Computed values

r²SCAN predicts that LiAlSiO4 in No. 7 has a net spin moment of 0.00 μB per atom.
r2SCAN+rVV10 gives the actinium tin bromide AcSn2Br7 in No. 15 an enthalpy of formation of -1.40 eV atom⁻¹.